DFT results

With PBE, we obtain for TiFeCo2Al2 [P3m1] a calculated density of 6.33 g/cm3, a ΔE vs. competing phases of 19 meV/atom, a crystal binding energy relative to isolated atoms of 5.08 eV per atom and a DOS at the Fermi level of 0.13 per eV per atom. Calculations on FMnO [No. 122] with r2SCAN+U yield a calculated density of 4.62 g/cm3 and a ΔE vs. competing phases of 6 meV/atom. With r2SCAN, we obtain for Cs₃LiSn₄ [No. 63] a calculated density of 4.40 g/cm3 and a crystal binding energy relative to isolated atoms of 2.50 eV per atom. Calculations on BiF₇Mg [No. 74] with r2SCAN yield a calculated density of 4.13 g/cm3 and a crystal binding energy relative to isolated atoms of 3.71 eV per atom.